{"formula": "MoO2F2* → MoOF2* + O* on Mo(110) precovered with 23.2 B/nm²", "case": "surface cell area 1.12 nm²", "xc": "rev-vdW-DF2", "remark": "this method missed its lab check on clean surfaces' barriers; the clean surface was searched harder than the layer", "difference in gas-referenced transition-state energy between the covered and clean surfaces (covered − clean) [eV]": 2.76}
{"formula": "reaction Ru(cymene)(chd)* + O* → Ru(cyclo[C(CH(CH2)(CH3))CHCHC(CH3)CHCH])(chd)* + OH* on Ru(10-15) precovered with 5.9 O per nm²", "case": "1.69 nm² cell, chd: 1,3-cyclohexadiene, cymene: p-cymene", "xc": "r2SCAN+rVV10//rev-vdW-DF2", "remark": "the same calculation in rev-vdW-DF2 missed its lab check on clean surfaces' barriers; the layer rearranges into a higher form than its reference, and a lower one may exist; the search may have missed a lower arrangement of the layer; the clean surface's cell may differ in width", "difference in gas-referenced transition-state energy between the covered and clean surfaces (covered − clean) [eV]": 3.11}
{"formula": "reaction Rh(acac)(CO)2* → Rh(acac)(CO)* + CO* on Rh(111) precovered with 10.2 Si per nm²", "case": "1.57 nm² cell, acac: acetylacetonate", "xc": "rev-vdW-DF2", "remark": "this method missed its lab check on clean surfaces' barriers; it binds differently on the clean surface", "difference in gas-referenced transition-state energy between the covered and clean surfaces (covered − clean) [eV]": 0.87}